Simulation summary

Crystal, Space group, System, Theory, Result
BaSeF, C2/m, "(110) surface, ending in Ba over F", r²SCAN+rVV10, γ_surf 0.56 J/m^2
SrAgAs, P6_3/mmc, "(10-12) face, AgAs-terminated, with 2 Sr beneath, from the bulk band edges", HSE06, ionisation energy 3.21 eV